At the r2SCAN level, SrAl2PbO6 (space group I-42m) (on the lattice of SrAl2TiO6) shows a mean distance to the nearest neighbour of 1.953 Å and a mean distance from the Pb site to its 4 nearest neighbours of 2.184 Å.